Simulation summary

gas-phase dissociation CH2SiMe3 → CH3Si(CH)(CH3)2 + H, parent molecule: trimethylsilylmethyl radical | B2GP-PLYP-D3(BJ)//ωB97X-D3(BJ) (remark: not checked against measurements) | BDE at 0 K: 4.33 eV